r2SCAN run on diffusion of silver along the Σ3 (112)[1-10] symmetrical tilt grain boundary in face-centered cubic rhodium (remark: this method missed its lab check) finished: E_m of the Ag–vacancy complex on Rh sites, ∥ [1-10] = 1.25 eV, E_m of the Ag–vacancy complex on Rh sites, ∥ [11-1] = 1.46 eV, Ag interstitial/interstitialcy migration energy, [1-10] direction = 1.06 eV, Ag interstitial/interstitialcy migration energy, [11-1] direction = 1.11 eV